Computed values

BiTiNbO6 (space group Pna2_1) by DFT (r2SCAN) -> formation energy from the elements -2.63 eV per atom
CuMnVO4 (010) (space group Cmcm) by r2SCAN+U+rVV10 -> ionization potential (IP) 5.77 eV
AgCd2InS4 (31-3) (space group Cm) by r2SCAN+rVV10 -> surface formation energy 0.56 J/m^2
Sr8Cu7ZnF32 (space group Immm) by r2SCAN+U (remark: the magnetic order is undecided) -> largest local moment 0.79 μ_B, magnetization 0.02 T, energy of the lowest non-ferromagnetic order relative to the ferromagnetic state -1 meV per magnetic atom